Computed values

DFT-HSE06 gives As3 C4 P1 Ti2 V6 (Cm) (remark: doubtful: it includes the strain energy of another functional's geometry) an enthalpy of mixing ΔH_mix from the P3m1 end members TiV₃C₂P₂ and TiV₃C₂As₂ of 6.254 meV per atom.